DFT results

At the PBEsol on r2SCAN+rVV10 geometries level, an orthorhombic (Pca2_1) Hf$_{0.5}$Zr$_{0.5}$O$_2$(001) ferroelectric capacitor with Ti-terminated TiN(111) electrodes at zero bias (8 cation planes thick, ordered alloy, rock-salt TiN strained to fit the film, abrupt single-domain model, polarization counted from cubic fluorite, with La in place of all the outermost cations and 1/2 O removed for each outermost cation at its top interface) (remark: not checked against measurements) shows an energy difference between the polarities (polarized up minus down) of -0.24 J/m².